r2SCAN+rVV10 gives Er2SiBr2 (P-3m1) a density ρ of 6.27 g cm⁻³ and an E_hull (compound itself excluded from the hull) of -23 meV per atom.
r2SCAN+rVV10 gives CoSc3C4 (Immm) a density ρ of 4.57 g cm⁻³, an E_hull (compound itself excluded from the hull) of -57 meV per atom, an E_coh of 6.62 eV per atom and a N(EF) of 0.26 per eV per atom.
r2SCAN+rVV10 gives bixbyite-type thallium(III) oxide a density ρ of 10.29 g cm⁻³, an E_hull (compound itself excluded from the hull) of -237 meV per atom and an E_coh of 3.49 eV per atom. When Tl2O3 (Ia-3) is measured, the density is 10.038 g/cm³ (273 K, vacancy-containing, oxygen-deficient sample) and the cohesive energy is 3.12 eV per atom (heats of formation).
r2SCAN+rVV10 predicts that ZnInAsTe (R3m) has a density ρ of 5.63 g cm⁻³, an E_hull (compound itself excluded from the hull) of 10 meV per atom and an E_coh of 2.90 eV per atom.